HSE06 run on TiTa2Ru4Al in P4/mmm finished: calculated band gap = 0.00 eV
r2SCAN run on CrFe2Pd8 in C2/m (remark: not the ground state) finished: density of states within about 0.4 eV of the Fermi level = 0.823 states/eV per atom, spin polarisation near the Fermi level = -6.99 %, largest spin moment on one atom = 3.543 μB
HISS run on Sc2RuZn2 in I4/mmm, (110) face, 4.5 Å slab finished: work function = 4.19 eV
r2SCAN run on Yb2CdS4 in I41/amd, Ag substituting for Cd, 1 in 4 finished: substitution energy = 2.04 eV
HSEsol run on YPdZnGe2 in I-4m2 finished: density of states within about 0.4 eV of the Fermi level = 0.178 states/eV per atom
r2SCAN run on VSe5, Ti substitutional on vanadium (Ti_V) in a sheet, 1/6 substitution (remark: doubtful) finished: density of states within about 0.4 eV of the Fermi level = 0.200 states/eV per atom
r²SCAN+SOC run on CaPtGa in P-6m2, (11-20) surface, 8.6 Å film finished: density of states within about 0.2 eV of the Fermi level = 0.528 states/eV per atom
GAM run on RbTiSe2 in C2/c, (001) face, 5.5 Å slab (remark: doubtful: it includes the strain energy of another functional's geometry) finished: surface energy = 0.52 J/m²
HSEsol+SOC run on Hf4ZrS8Te2, neutral antisite Zr on the Hf sublattice (ZrHf) (5-fold site) in a sheet, periodic cell with 30 atoms finished: calculated widest gap near the Fermi level = 0.614 eV, calculated gap between filled and empty levels = 0.614 eV
PBEsol run on potassium azide in R-3m, (11-20) face, 8.3 Å slab finished: electron affinity = 1.02 eV
PBEsol run on Hf5Mn4Ru in P4/mmm finished: net magnetic moment = 0.26 μB per atom
AM05 run on cubic ReSTe in F-43m, Sn atom occupying a Re lattice site, site fraction 1/16 (remark: doubtful: the moment doesn't fit the electron count, so bands are partly filled on this k-mesh) finished: net spin moment of the cell = 1.702 μB, largest spin moment on one atom = 0.395 μB
SevenNet-l3i5 (machine-learned potential) run on Ca2Pd3Sb2 in C2/m, neutral vacancy on the Pd sublattice (VPd) (6-fold site), relative to the pure elements, supercell of 28 atoms finished: formation energy = 1.07 eV
LDA run on ordered Sn0.1875Ge0.1875Si0.625 in Cm, In substitutional on Ge (InGe) (site 1 of 3), 1/6 substitution (remark: doubtful: it includes the strain energy of another functional's geometry) finished: substitution energy = 0.73 eV
r2SCAN run on Cu2HfSe3 in C2/m, (110) face, 7.5 Å slab finished: electron affinity = 4.08 eV
HSEsol+SOC run on SnTe5, (100) slab, slab thickness of about 11 Å finished: work function = 5.19 eV
WC run on SrCu3Ge2 in C2/m, (110) face, 11.6 Å slab finished: calculated band gap = 0.00 eV
PBEsol run on CsGdMnSe3 in Cmcm, neutral Se vacancy (next to 1 Mn), 36-atom cell (remark: not the ground state) finished: largest shift of a host atom = 0.368 Å
HSE06 run on Rb3K2CuAsP in R3m finished: shear modulus (Hill average) = 8.69 GPa, Young's modulus (Hill average) = 22.56 GPa, energy of mixing from Rb3K2CuP2 and Rb3K2CuAs2 in the R-3m structure = 0.080 meV/atom, Poisson's ratio (Hill average) = 0.299, longitudinal speed of sound in a polycrystal = 3.062 km/s, transverse speed of sound in a polycrystal = 1.640 km/s
PBEsol run on Ta5C2N3 in Cm, neutral vacancy on the C sublattice (VC) (site 1 of 2), periodic cell with 30 atoms finished: density of states within about 0.4 eV of the Fermi level = 0.409 states/eV per atom
PBEsol run on Sc5Si3 in I4/mcm, (101) face, 9.5 Å slab finished: work function = 3.43 eV
r2SCAN run on La5CoAu2 in Pbam, (100) surface, 9.0 Å film finished: density of states within about 0.2 eV of the Fermi level = 1.060 states/eV per atom
LDA run on Ir2Co3 in P-6m2, Ni substituting for Ir (site 1 of 2), 25% Ni finished: density of states within about 0.4 eV of the Fermi level = 1.296 states/eV per atom, spin polarisation near the Fermi level = -13.50 %, net spin moment of the cell = 9.741 μB, largest spin moment on one atom = 1.650 μB
mBEEF run on CaMgAu4In2 in C2/m finished: density of states within about 0.4 eV of the Fermi level = 0.308 states/eV per atom